Simulation summary

When Al3In2P3Sb2 in Cm is calculated with MS2 (remark: doubtful: it includes the strain energy of another functional's geometry), the mixing energy relative to In5P3Sb2 and Al5P3Sb2 in the Cm structure is 22.25 meV atom⁻¹.